Calculated properties

Q: What does MACE-MPA-0 (machine-learned potential) give for monoclinic Co2Gd2Mg3 (space group C2/m) (remark: without LO-TO splitting)?
A: The highest Γ-point phonon frequency is 246 cm⁻¹.

Task: estimate the MACE-MPA-0 (machine-learned potential) result for monoclinic Nb4Ni (space group C2/m).
Answer: VRH shear modulus G 38.86 GPa, Hill-averaged Young's modulus 108.8 GPa, polycrystalline Poisson's ratio ν (Hill average) 0.400, longitudinal wave speed cL in a polycrystal 5.251 km s⁻¹, aggregate shear-wave velocity VS 2.141 km s⁻¹ and Debye temperature (elastic) 281.4 K

Task: estimate the r2SCAN meta-GGA result for rhombohedral SnIn2Cu4Ca (space group R-3m) (remark: doubtful: it includes the strain energy of another functional's geometry).
Answer: formation enthalpy -0.05 eV/atom

Task: estimate the HSE06 hybrid DFT result for orthorhombic YbI2 (space group Pnnm) (remark: 4f levels left out).
Answer: calculated energy band gap 4.65 eV

Q: What does r2SCAN meta-GGA give for hexagonal InHf2P (space group P63/mmc) (+1.5% (0001) biaxial strain)?
A: The calculated energy band gap is 0.00 eV.

Task: estimate the HSE06 hybrid DFT result for tetragonal Pd2YP2 (space group P4/nmm).
Answer: calculated energy band gap 0.00 eV

Task: estimate the r2SCAN meta-GGA result for tetragonal PtRb2F5 (space group P4/mmm).
Answer: mean atomic volume 19.6 A^3/atom

As measured, CdS (ZnS type) has a formation enthalpy of -162 kJ/mol.
Task: estimate the HSE06 hybrid DFT result for orthorhombic CdS (space group Cmcm) (remark: doubtful: it includes the strain energy of another functional's geometry).
Answer: formation enthalpy -0.54 eV/atom

Task: estimate the rev-vdW-DF2 result for cubic GaPd (space group Pm-3m).
Answer: density of states within about 0.2 eV of the Fermi energy 0.325 states/eV per atom and mean Fermi velocity ⟨vF⟩ 8.975 10⁵ m/s

Task: estimate the HSE06 hybrid DFT result for K4InBrCl4 (space group Cm) (+2.4% biaxial strain in the (001) plane, other dimensions held).
Answer: calculated energy band gap 4.13 eV

Q: What does DFT (PBEsol) give for cubic CoP2 (space group Pa-3)?
A: The mean atomic volume is 12.9 A^3/atom.

Q: What does rMS-RPBEl give for Cs2NiH5 (space group P4/mmm)?
A: The density of states within about 0.4 eV of the Fermi energy is 0.074 states/eV per atom.

Task: estimate the r²SCAN-L result for rhombohedral In2YNaI6 (space group R3) (remark: doubtful).
Answer: conduction-band effective mass 1.64 mₑ

Q: What does DFT (PBEsol) give for tetragonal Ga2Hg2Sr (space group P4/nmm) (+1% (110) biaxial strain) (remark: doubtful)?
A: The density of states within about 0.2 eV of the Fermi energy is 0.345 states/eV per atom.

Task: estimate the PBEsol+SOC result for trigonal Co4W3Ta2 (space group P-3m1).
Answer: magnetic moment per atom 0.73 μB/atom

Task: estimate the DFT (PBEsol) result for rhombohedral SnHg4S5 (space group R-3m).
Answer: density of states within about 0.2 eV of the Fermi energy 0.247 states/eV per atom

Q: What does PBEsol+SOC give for CdMnSSe (space group Pmm2)?
A: The largest local magnetic moment (spin contribution) is 4.295 Bohr magnetons and the largest orbital moment magnitude on any atom is 0.008 Bohr magnetons.

Task: estimate the N12 result for trigonal PbGeSeO6 (space group P312) (ε_[0001] = +1.5%, uniaxial).
Answer: strain energy 0.893 meV/atom and σ (uniaxial, tension positive) 1.932 GPa

Task: estimate the DFT (PBEsol) result for trigonal CaSiSeO6 (space group P312).
Answer: formation enthalpy -2.08 eV/atom

Q: What does PBEsol+DMFT give for Hf2Ir2Co2InGa (space group P-4m2) (P-4m2 order with 67% unlike pairs)?
A: The maximum long-time d-shell magnetic moment in the paramagnetic phase is 0.308 Bohr magnetons, the max. d-shell μ_inst is 1.449 Bohr magnetons and the ratio of the quasiparticle effective mass to the band mass is 1.366.

Task: estimate the HSE12s result for tetragonal Ga4Li3PdBa2 (space group P-4m2).
Answer: mean atomic volume 23.7 A^3/atom

Q: What does SevenNet-0 (machine-learned potential) give for orthorhombic Ni5Cd (space group Cmmm)?
A: The mean atomic volume is 12.3 A^3/atom.

Q: What does PET-OMat-S (machine-learned potential) give for Pd5Au (space group C2/m)?
A: The mean atomic volume is 15.7 A^3/atom.

Q: What does HSE06 hybrid DFT give for monoclinic MoVNb3C5 (space group Cm)?
A: The density of states within about 0.2 eV of the Fermi energy is 0.324 states/eV per atom.